Formula & System & Functional & Remark & Al 2p3/2 core-level shift with respect to the substrate line [eV] \\
\hline
bare α-Al2O3(0001) & surface Al atom (bonded to 3 O, and to N of the adsorbate; 0.3 Å above the adsorbate-free surface's top heavy atom) beside intact adsorbed MeNH2, coverage 0.73 per nm² & PBEsol ΔSCF on r2SCAN+rVV10 geometries & - & -0.28 \\
AlN(0001) with a 3:4 ratio of adsorbed F to top-layer Al & surface Al atom (bonded to F and 3 N; 1.7 Å below the adsorbate-free surface's top heavy atom) beside intact adsorbed HNMe2, coverage 1.00 per nm² & PBEsol ΔSCF on r2SCAN+rVV10 geometries & its lab check passed, but had no case like this; the slab has an unscreened polarization field; the slab's own field lowers the top's lines by roughly 0.55 eV against the substrate's; a bond of the surface opens & -0.28 \\